According to scalar-relativistic r2SCAN, an isolated pair of neutral Ca and Rb atoms (lowest electronic state found) has a highest occupied molecular orbital (HOMO) energy at r = 0.25 Å of -2.73 eV, a highest occupied molecular orbital (HOMO) energy at r = 0.3 Å of -2.63 eV, a highest occupied molecular orbital (HOMO) energy at r = 0.35 Å of -2.57 eV, a highest occupied molecular orbital (HOMO) energy at r = 0.4 Å of -2.95 eV, a highest occupied molecular orbital (HOMO) energy at r = 0.45 Å of -2.80 eV and a highest occupied molecular orbital (HOMO) energy at r = 0.5 Å of -2.74 eV. At the scalar-relativistic r2SCAN level, a two-atom system of uncharged Ne and Cl in free space (lowest-energy electronic state found) shows a highest occupied molecular orbital (HOMO) energy at r = 1.5 Å of -5.16 eV, a highest occupied molecular orbital (HOMO) energy at r = 1.6 Å of -6.17 eV, a highest occupied molecular orbital (HOMO) energy at r = 1.8 Å of -7.79 eV, a highest occupied molecular orbital (HOMO) energy at r = 2 Å of -8.02 eV, a highest occupied molecular orbital (HOMO) energy at r = 2.2 Å of -8.18 eV and a highest occupied molecular orbital (HOMO) energy at r = 2.4 Å of -8.29 eV. At the scalar-relativistic r2SCAN level, a two-atom system of uncharged O and Bi in free space (lowest-energy electronic state found) shows a highest occupied molecular orbital (HOMO) energy at r = 0.5 Å of -4.07 eV, a highest occupied molecular orbital (HOMO) energy at r = 0.6 Å of -3.43 eV, a highest occupied molecular orbital (HOMO) energy at r = 0.7 Å of -2.23 eV, a highest occupied molecular orbital (HOMO) energy at r = 0.8 Å of -2.70 eV, a highest occupied molecular orbital (HOMO) energy at r = 0.9 Å of -2.85 eV and a highest occupied molecular orbital (HOMO) energy at r = 1 Å of -4.09 eV. At the scalar-relativistic r2SCAN level, a two-atom system of uncharged S and Zr in free space (lowest-energy electronic state found) shows a highest occupied molecular orbital (HOMO) energy at r = 0.2 Å of -3.71 eV, a highest occupied molecular orbital (HOMO) energy at r = 0.25 Å of -3.69 eV, a highest occupied molecular orbital (HOMO) energy at r = 0.3 Å of -3.54 eV, a highest occupied molecular orbital (HOMO) energy at r = 0.35 Å of -3.40 eV, a highest occupied molecular orbital (HOMO) energy at r = 0.4 Å of -2.72 eV and a highest occupied molecular orbital (HOMO) energy at r = 0.45 Å of -5.37 eV.